Computed values

According to DFT-r2SCAN, TbY3Al8 [R3m] has a ρ_calc of 4.40 g cm⁻³, a formation energy with respect to competing phases of 1 meV atom⁻¹ and a total DOS at the Fermi energy of 0.60 per eV per atom.
At the HSEsol level, InZr₂N₂ [P4/nmm] shows a ρ_calc of 7.02 g cm⁻³ and a formation energy with respect to competing phases of 144 meV atom⁻¹.
At the r2SCAN+rVV10 level, Tl₂WO₄ [P2₁2₁2₁] shows a ρ_calc of 8.19 g cm⁻³, a formation energy with respect to competing phases of 6 meV atom⁻¹ and a crystal binding energy relative to isolated atoms of 5.25 eV/atom. As measured, Tl2WO4 (hexagonal) has a density of 7.854 g/cm³.
At the DFT-r2SCAN level, BaCe₂O₄ [Pnma] shows a ρ_calc of 6.58 g cm⁻³, a formation energy with respect to competing phases of -35 meV atom⁻¹ and a crystal binding energy relative to isolated atoms of 6.48 eV/atom.
According to r2SCAN+rVV10, Li2CaSiS4 [I-42m] has a ρ_calc of 2.29 g cm⁻³, a formation energy with respect to competing phases of -4 meV atom⁻¹ and a crystal binding energy relative to isolated atoms of 4.36 eV/atom.
At the DFT-r2SCAN level, La₅O₆ [C2/m] shows a ρ_calc of 6.52 g cm⁻³, a crystal binding energy relative to isolated atoms of 6.50 eV/atom and a total DOS at the Fermi energy of 0.424 per eV per atom.
According to DFT-r2SCAN, CoNi2OsRhIr2Pt3 [P4mm] has a ρ_calc of 17.63 g cm⁻³, a crystal binding energy relative to isolated atoms of 5.95 eV/atom and a total DOS at the Fermi energy of 0.939 per eV per atom.
At the r2SCAN+rVV10 level, Sc2Ta2W3Re2 [I4mm] shows a ρ_calc of 15.11 g cm⁻³, a formation energy with respect to competing phases of 247 meV atom⁻¹, a crystal binding energy relative to isolated atoms of 7.34 eV/atom and a total DOS at the Fermi energy of 1.00 per eV per atom.